First-principles data

Compound, Symmetry, Case, Functional, Calculated band gap [eV]
rhombohedral manganese hexafluorotitanate, R-3, -, hybrid DFT (HSE06), 3.6
monoclinic Sn2Ni3Cu2, Cm, -, hybrid DFT (HSE06), 0.0
rhombohedral Hg4CdMg2Te7, R3m, -, hybrid DFT (HSE06), 0.6
tetragonal CoMo2, I4/mcm, -, DFT (r2SCAN), 0.0
PdSiSe, Pca21, -, DFT (r2SCAN), 0.2
MgZn3S2Se2, Pmm2, on the lattice of CdZn3S2Se2, HSE12s, 2.9
monoclinic Zn2Au3AgMg2Sr2, C2, -, v2-sregTM, 0.0
rhombohedral Pb3Sn2Se3Te2, R-3m, -, hybrid DFT (HSE06), 0.4
rhombohedral Hf3N2, R-3c, -, DFT (LDA), 0.0
triclinic Cu13Pd2, P-1, -, HISS, 0.0
tetragonal Sn6PdCa, P4/mmm, -, HSE12s, 0.0
Ta2Co3Ir, R-3m, -, SCAN, 0.0
PbHgSeTe, P4mm, on the lattice of PbSnSeTe, TASK, 0.0
monoclinic GaNa2I3, C2/m, Immm order, M05-2X, 5.5
rhombohedral Ge3AsO4F3, R3, -, hybrid DFT (HSE06), 5.1
monoclinic FeTa4Hf, C2/m, -, DFT (r2SCAN), 0.0